{"formula": "α-cristobalite SiO₂(101) surface with 4.9 single silanol groups per nm²", "case": "Y atom (bonded to 15 C, and to O of the surface) of intact adsorbed Y(EtCp)3, surface coverage 0.61 nm⁻²", "xc": "PBEsol ΔSCF on r²SCAN+rVV10 geometries", "remark": "its lab check passed, but had no case like this; its calibration, in a metal, may not carry over; less sure for a transition metal in a compound", "core-level Y 3d5/2 binding energy (from the vacuum level of the adsorbate-free surface, calibrated to one measured line) [eV]": 161.86}